Simulation summary

- underdense amorphous InGaZnO<sub>4</sub> of density 4.75 g/cm³, O atom (bonded to 1 In, 1 Ga and 1 Zn at 1.86 to 2.13 Å), quenched, defect-free, sample ID 5: LAK on r²SCAN geometries (remark: such values missed their lab check; a learned potential made the glass) ¹⁷O quadrupolar coupling constant C_Q 4.88 MHz